Computed values

Crystal; Method; Remark; d(Si–I) at the transition state for the bond being cleaved [Å]; TS imaginary mode frequency with a frozen slab (absolute value) [cm⁻¹]; net atomic Bader charges summed over the adsorbate in the transition state [e]; ΔZPE‡ (forward) [eV]
the reaction SiI2N(CH3)2* → SiIN(CH3)2* + I* on Sc/Si-terminated ScSi(010) (axes c < a < b); rev-vdW-DF2; "the saddle is mainly another motion than the bond's breaking; a reactant or product has no intact minimum"; 2.70; 25; -1.08; 0.00